First-principles data

α-Al$_2$O$_3$, Zn$_{Al}$–Cu$_{i}$ pair, charge 0, atom: Cu with 6 O at 2.00 to 2.14 Å and 2 Al at 2.17 to 2.31 Å, part of the defect by r²SCAN ΔSCF (remark: such values missed their lab check, which had only other elements) → core-level Cu 2p binding-energy shift (relative to Cu on Al's site at charge -2) 2.44 eV, initial-state part of the Cu 2p shift (relative to Cu on Al's site at charge -2) 2.42 eV, final-state (screening) part of the Cu 2p shift (relative to Cu on Al's site at charge -2) 0.02 eV
monoclinic HfO2 (P21/c), Al on Hf's site next to interstitial Cu, charge 0, atom: Cu with 5 O at 1.99 to 2.21 Å, 1 Al at 2.42 Å and 2 Hf at 2.80 to 2.82 Å, part of the defect by HSE06 ΔSCF on r²SCAN geometries (remark: such values missed their lab check, which had only other elements) → core-level Cu 2p binding-energy shift (relative to Cu on Hf's site at charge -3) 2.19 eV